First-principles data

hydroxylated α-Al2O3 (0001) facet with bridge-bonded OH at a surface concentration of 15.3/nm², Al atom (bonded to 3 F, and to O of the surface) of intact adsorbed AlF3, areal coverage of 0.73 per square nanometer; r²SCAN+rVV10; shortest bond length Al-F: 1.67 Å; longest bond length Al-F: 1.68 Å; bond length Al-O (to the surface): 1.82 Å; height above the adsorbate-free surface's top heavy atom: 1.9 Å